Formula, System, Theory, Remark, Core-level Fe 2p3/2 binding-energy shift (relative to Fe bonded to 10 C in gaseous FeCp2) [eV], Final-state (screening) part of the Fe 2p3/2 shift (relative to Fe bonded to 10 C in gaseous FeCp2) [eV]
low-cristobalite SiO2 (101) facet terminated by single silanols at 4.9/nm², "Fe atom (in C5H5FeO3; bonded to 3 C, and to 2 O of the surface) of the adsorbed product of the step O-Fe(C5H5)* + O3 → O-Fe(C5H5O3)* (earlier: FeCp2 binds at O-H and loses Cp as CpH), surface concentration Γ = 0.61 nm⁻²", r2SCAN ΔSCF on r2SCAN+rVV10 geometries, "not checked against measurements; the product may have lower forms; less sure, as electrons probably drifted into a level that the hole pulls down; about the mean of a spin-split line; less sure for a transition metal in a compound", 0.94, -0.09